Calculated properties

[LDA (VWN)] Au1 Ti1 in P4/mmm, No. 123: near-Fermi-level density of states (DOS, window half-width ≈ 0.2 eV) = 1.260 states/eV per atom, average Fermi velocity = 4.165 10⁵ m/s